DFT results

With PBEsol, we obtain for the (010) surface of CaYRhGa (Amm2, No. 38) (4.0 Å film) a specific surface energy of 1.0 J m⁻².
Calculations on the (110) surface of half-Heusler HoNiBi (4.5 Å film) with PBEsol yield a specific surface energy of 1.0 J m⁻².
Calculations on the (101̄0) surface of Sr₂Au₃Al₆ (P6̄2m, No. 189) (20.6 Å film) with HSE06 (remark: doubtful: it includes the strain energy of another functional's geometry) yield a specific surface energy of 1.0 J m⁻².
Calculations on the (010) surface of BaSi₂ (C2/m, No. 12) (6.3 Å film) with PBEsol yield a specific surface energy of 0.7 J m⁻².
Calculations on the (110) surface of thortveitite-type Ca2As2O7 (C2/m) (16.6 Å film) with HSE06 (remark: doubtful: the cells may differ in a second way, such as a distortion that only some of them made, so their differences needn't come from the stated change) yield a specific surface energy of 0.5 J m⁻².
With r²SCAN, we obtain for the (110) surface of Ti2InGa (P4/mmm) (4.1 Å film) a specific surface energy of 1.5 J m⁻².
With HSE12s, we obtain for the (101̄0) surface of NiAs-type NiPo (14.4 Å film) (remark: doubtful: it includes the strain energy of another functional's geometry) a specific surface energy of 0.4 J m⁻².
Calculations on the (100) surface of Sn₂Ge₃C (Imm2, No. 44) (9.7 Å film) with LDA yield a specific surface energy of 0.7 J m⁻².
With PET-MAD-S 1.6 (machine-learned potential), we obtain for the (001) surface of TaPt2 (Cmcm) (4.7 Å film) a specific surface energy of 1.9 J m⁻².
With PBEsol, we obtain for the (0001) surface of Au₃Sn₃Bi (R3̄, No. 148) (12.1 Å film) a specific surface energy of 0.5 J m⁻².
With r²SCAN, we obtain for the (101) surface of Rh₂PdSi₂ (P4/mbm, No. 127) (10.3 Å film) a specific surface energy of 1.9 J m⁻².
With PET-OMat-S (machine-learned potential), we obtain for the (112̄0) surface of CoPt₂Ni₃ (P3m1, No. 156) (5.3 Å film) a specific surface energy of 2.2 J m⁻².
Calculations on the (11-20) surface of TiTaCN (R3m) (7.7 Å film) with BEEF-vdW (remark: doubtful: it includes the strain energy of another functional's geometry) yield a specific surface energy of 3.1 J m⁻².
With MACE-MPA-0 (machine-learned potential), we obtain for the (010) surface of Ag₂HgGeSe₃Te (Cm, No. 8) (4.2 Å film) a specific surface energy of 0.3 J m⁻².
With r²SCAN, we obtain for the (101) surface of NaFeP (P4/nmm, No. 129) (9.8 Å film) a specific surface energy of 1.0 J m⁻².
Calculations on the (110) surface of SrCd₂ (Imma, No. 74) (8.5 Å film) with HSE06 yield a specific surface energy of 0.7 J m⁻².
With r²SCAN, we obtain for the (11-20) surface of In2Al2PAs3 (P3m1) (4.1 Å film) a specific surface energy of 0.5 J m⁻².
Calculations on the (010) surface of ScTi₂N₂ (Immm, No. 71) (10.3 Å film) with PBEsol yield a specific surface energy of 1.9 J m⁻².
Calculations on the (110) surface of TiNb₂Cu (P4mm, No. 99) (9.2 Å film) with r2SCAN+rVV10 yield a specific surface energy of 2.4 J m⁻².
With HISS, we obtain for the (100) surface of Ti₂Bi (I4/mmm, No. 139) (4.1 Å film) (remark: doubtful: it includes the strain energy of another functional's geometry) a specific surface energy of 1.4 J m⁻².
Calculations on the (112̄0) surface of HfCu₂ (P6/mmm, No. 191) (6.3 Å film) with optB88-vdW (remark: doubtful: it includes the strain energy of another functional's geometry) yield a specific surface energy of 2.1 J m⁻².
Calculations on the (110) surface of BeZnS₂ (Pmn2₁, No. 31) (9.7 Å film) with rev-vdW-DF2+U (remark: doubtful: it includes the strain energy of another functional's geometry) yield a specific surface energy of 1.3 J m⁻².
With rSCAN, we obtain for the (100) surface of ZrTiO₄ (P4̄2₁m, No. 113) (9.4 Å film) (remark: doubtful: it includes the strain energy of another functional's geometry) a specific surface energy of 1.0 J m⁻².
With r²SCAN, we obtain for the (111) surface of Hf₆Al₂N (Fm3̄m, No. 225) (20.1 Å film) a specific surface energy of 2.0 J m⁻².